First-principles data

| Compound | Symmetry | Theory | Remark | Result |
|---|---|---|---|---|
| Ra2Ba4Er3Pa3O18 | C2/m | DFT-HSE06 | 4f levels left out | computed direct gap Eg^dir 5.46 eV; computed E_gap with SO coupling 5.09 eV |
| LaSbS4 | Pc | DFT-HSE06 | - | computed direct gap Eg^dir 1.05 eV; ρ 4.69 g/cm³; energy relative to competing phases 80 meV atom⁻¹ |
| NdSmO3 | R-3 | HSE06+D3 | 4f levels left out | computed direct gap Eg^dir 5.76 eV |
| BaIn2Te4 | Cccm | r2SCAN+rVV10 | - | computed direct gap Eg^dir 1.40 eV |